DFT results

Within r²SCAN-D4//ωB97X-D3(BJ), ion-pair production in the gas phase (e + TaCl5(NH3) → TaCl4(NH3)⁺ + Cl⁻ + e) (remark: not checked against measurements) is found to have a thermochemical threshold energy at 0 K of 6.87 eV.
Within PBE0-D3(BJ)//ωB97X-D3(BJ), the gas-phase dissociative electron attachment e⁻ + SiMeF2 → SiF2⁻ + CH3 (remark: not checked against measurements) is found to have a thermochemical threshold energy at 0 K of 1.49 eV.
the gas-phase electron-impact dissociative ionization SbCl5 + e⁻ → Cl⁺ + SbCl4 + 2e⁻ was studied in r²SCAN-D4//ωB97X-D3(BJ) (remark: not checked against measurements), where its thermochemical threshold energy at 0 K equals 15.34 eV.
the gas-phase electron-impact dissociative ionization WO2F + e⁻ → O⁺ + WOF + 2e⁻ was studied in B2GP-PLYP-D3(BJ)//ωB97X-D3(BJ) (remark: not checked against measurements), where its thermochemical threshold energy at 0 K equals 20.97 eV.
the gas-phase dissociative ionization e⁻ + SeMe(SMe) → SeMe⁺ + SMe + 2 e⁻ was studied in ωB97M-V//ωB97X-D3(BJ) (remark: not checked against measurements), where its thermochemical threshold energy at 0 K equals 11.18 eV.
Within B2GP-PLYP-D3(BJ)//ωB97X-D3(BJ), the gas-phase dissociative ionization e⁻ + nBuNH2 → NH2CH2CH2 + C2H5⁺ + 2 e⁻ (parent molecule: butylamine) (remark: this method's mean absolute error is over its lab check's limit) is found to have a thermochemical threshold energy at 0 K of 11.71 eV.
Within CCSD(T)//ωB97X-D3(BJ), electron-attachment-induced dissociation of gaseous SnI into I⁻ and a neutral tin atom (remark: not checked against measurements; an atom's spin-orbit lowering may be too small) is found to have a thermochemical threshold energy at 0 K of -0.27 eV.
Within B2GP-PLYP-D3(BJ)//ωB97X-D3(BJ), the gas-phase dissociative ionization e⁻ + (CH2SiH3)2 → CH2SiH3⁺ (rearranged) + CH2SiH3 + 2 e⁻ (parent molecule: 1,4-disilabutane) (remark: not checked against measurements) is found to have a thermochemical threshold energy at 0 K of 10.36 eV.